Calculated properties

| crystal | space group | case | theory | remark | work function [eV] | observed |
|---|---|---|---|---|---|---|
| ordered InSe$_{0.5}$S$_{0.5}$ | - | Sb$_{\mathrm{Se}}$ in a sheet, 25% Sb-doped | revTPSS | doubtful | 5.34 | - |
| Si$_{2}$CGe (11$\bar{2}$0) surface | R3m, rhombohedral | 7.0 Å thin film | PBE+D3(BJ) | - | 4.52 | - |
| Mn$_{3}$Ir (0001) surface | P6$_{3}$/mmc, hexagonal | 8.1 Å thin film | PBE+rVV10L | doubtful | 5.08 | - |
| CsCl-type ruthenium monosilicide (110) surface | - | 6.1 Å thin film | GGA-PBE | - | 4.91 | - |
| Co$_{3}$Pd (100) surface | Imm2, orthorhombic | 3.9 Å thin film | GGA-PBE | - | 4.19 | - |
| Ru$_{2}$Sb$_{2}$TeS (001) surface | P2$_{1}$, monoclinic | 6.0 Å thin film | GGA-PBE | - | 4.03 | - |
| InGaSSe | - | neutral Ga vacancy in a sheet, 36-atom cell | GGA-PBEsol | doubtful | 5.75 | - |
| ordered Ta$_{0.5}$Nb$_{0.5}$C (10$\bar{1}$0) surface | P$\bar{3}$m1, trigonal | 8.1 Å thin film | r²SCAN+SOC | - | 4.60 | - |
| TaTiO$_{4}$ (010) surface | Cmmm, orthorhombic | 13.6 Å thin film | GGA-PBE | - | 4.31 | - |
| AuAg (010) surface | Pmmn, orthorhombic | 6.1 Å thin film | GGA-PBEsol | - | 4.74 | - |
| Li$_{2}$MgTl (110) surface | Fm$\bar{3}$m, cubic | 4.7 Å thin film | PW91 | - | 3.28 | - |
| Ti$_{3}$Co$_{2}$NiSi$_{3}$ (110) surface | Amm2, orthorhombic | 5.2 Å thin film | GGA-PBE | - | 4.06 | - |
| TiNiGeSi (100) surface | Pmn2$_{1}$, orthorhombic | 3.8 Å thin film | r²SCAN | - | 4.60 | - |
| In (indium metal) | Cmce, orthorhombic | (001) surface, 7.6 Å thin film | GGA-PBE | - | 3.91 | In (tetragonal, I4/mmm): work function = 4.12 eV |
| SrB$_{6}$ (strontium boride) | Pm$\bar{3}$m, cubic | (110) surface, 14.8 Å thin film | HSE03 | - | 4.91 | SrB6 (Pm-3m): work function = 2.67 eV (thermionic emitter) |
| B20 CoGe | P213 | (001) surface, 4.6 Å film | LDA | - | 4.58 | - |
| rhombohedral elemental antimony (11$\bar{2}$0) surface | - | 15.1 Å thin film | GGA-PBE | - | 4.43 | Sb (R-3m): work function = 4.63 eV (clean surface in vacuum) |
| Mg$_{2}$MnB$_{6}$ (001) surface | C2/m, monoclinic | 6.1 Å thin film | GGA-PBEsol | - | 3.89 | - |
| YCuAs$_{2}$ (100) surface | P4/nmm, tetragonal | 7.7 Å thin film | vdW-DF | - | 3.92 | - |
| CuSnS$_{2}$ | P4mm, tetragonal | freestanding sheet, 3 ML | rev-vdW-DF2 | doubtful | 5.77 | - |
| PtCdSb$_{3}$ | I4mm, tetragonal | freestanding sheet, layer number N = 1 | GGA-PBE | doubtful | 4.35 | - |
| FePd | R-3m | (11-20) surface, 4.1 Å film | GGA-PBE | - | 4.50 | - |
| AlFe$_{2}$Si (110) surface | Fm$\bar{3}$m, cubic | 3.9 Å thin film | LDA | doubtful | 5.00 | - |
| rutile molybdenum(IV) oxide (100) surface | - | 11.7 Å thin film | GGA-PBEsol | - | 4.73 | MoO2 (P21/c): work function = 5.9 eV (photoemission spectroscopy) |
| B2 NiMn (110) surface | Pm$\bar{3}$m, cubic | 6.2 Å thin film | r²SCAN | - | 4.48 | - |
| Ag$_{2}$In$_{3}$ (10$\bar{1}$0) surface | P$\bar{3}$m1, trigonal | 12.2 Å thin film | vdW-DF-cx | - | 4.01 | - |
| B31 nickel monosilicide (100) surface | - | 5.1 Å thin film | GGA-PBEsol | - | 4.92 | NiSi (Pnma): work function = 4.82 eV |
| tetragonal zirconium trialuminide (100) surface | - | 6.0 Å thin film | GGA-PBE | - | 4.27 | ZrAl3 (phase not stated): work function = 3.31 eV (1400 K, approximate) |
| TiMo | - | slab model of the (010) surface, ~12 Å thick ({110} of the parent cubic lattice) | optB88-vdW | - | 4.19 | - |
| HfVO$_{4}$ | - | slab model of the (110) surface, ~7 Å thick ({100} of the parent tetragonal lattice), outermost O replaced by S | GGA-PBE | - | 5.97 | - |
| TiGeSi (110) surface | F222, orthorhombic | 6.3 Å thin film | GGA-PBEsol | - | 4.66 | - |
| NiCrO$_{4}$ (nickel(II) chromate) | - | freestanding sheet | GGA-PBEsol | - | 7.18 | - |